Computed values

- LaPtGa2Si (I4mm): r²SCAN intraband plasma frequency 4.22 eV, rms electron group velocity at EF 6.96 ×10⁵ m/s, ρ·λ 19.9 ×10⁻¹⁶ Ω m², min. plasma freq. 4.11 eV, largest intraband plasma frequency 4.45 eV, electrical resistivity times electron mean free path (ρ·λ) for transport along the best axis 17.9 ×10⁻¹⁶ Ω m²
- K5GaI6 (C2/m): r2SCAN+rVV10 volume 41.6 A^3/atom
- RbSrTiF6 (Imma): HSE magnitude of the largest Ti magnetic moment within atomic spheres 0.71 μB
- La3Pd4Cu2 (C2/m): r²SCAN bulk elastic modulus 85 GPa
- LaIrAl4 (Pmma): r²SCAN color coordinate L* 80, CIELAB a* 0.00, CIELAB b* 1, chroma in the CIE L*a*b* colour space 1
- Ra2YNbO6 (Fm-3m): r²SCAN E_form -3.33 eV atom⁻¹
- La5AlSe4 (I4/m): r2SCAN+rVV10 (remark: metallic, and in good metals electrons carry most of the heat) bulk-to-shear modulus ratio 1.87, longitudinal sound velocity 4.38 km s⁻¹, vt 2.45 km s⁻¹, average sound speed v_avg 2.73 km s⁻¹, Debye temperature (ΘD) 264 K, minimum phonon thermal conductivity 0.54 W/(m K)
- YbMn2Si2 (I4/mmm): r²SCAN silicon 3p occupation number per atom 3.2, Si 3p-band center vs. EF (occupied states) -3.35 eV
- NbZnGa (P4/nmm): r²SCAN σ_abs/V for a small spherical nanoparticle in water at λ = 400–700 nm 11 μm²/μm³, σ_abs/V for a small spherical nanoparticle in water at λ = 700–1350 nm 4.4 μm²/μm³
- MgCdInCl5 (C2/c): r2SCAN+rVV10 theoretical Eg 3.31 eV
- Ca3ZnN (Pm-3m): r²SCAN shear modulus G 42.7 GPa, Young's modulus E 100 GPa, ν 0.17, volumetric mass density 2.87 g/cc, K 51.3 GPa, universal anisotropy factor AU 0.00
- TiTa3V8 (P3m1): r²SCAN total DOS at the Fermi energy calculated with SOC 1.18 per eV per atom, cohesive energy including spin-orbit coupling 5.43 eV atom⁻¹
- MgNi2IrO6 (R3): r2SCAN+U theoretical Eg 0.32 eV
- Cu4Al (I4/m): r²SCAN reflectivity at 450 nm 42 %, reflectivity at 550 nm 70 %, reflectivity at 633 nm 92 %, reflectivity at 650 nm 92 %
- LaIn3 (I4/mmm): r²SCAN color coordinate L* 88, CIELAB a* -3, CIELAB b* 5, chroma in the CIE L*a*b* colour space 6
- Dy3Co6Sn5 (Immm): r²SCAN elastic stiffness C44 59.3 GPa, elastic stiffness C55 81.1 GPa, elastic stiffness C66 45.4 GPa